| crystal | space group | case | method | volume per atom [Å^3/atom] |
|---|---|---|---|---|
| Pd₃Au₂CuSn₂ | Pmm2 | - | r2SCAN | 16.6 |
| SnGe2Si5 | P3m1 | -1.6% biaxial strain in the (0001) plane | r2SCAN | 21.8 |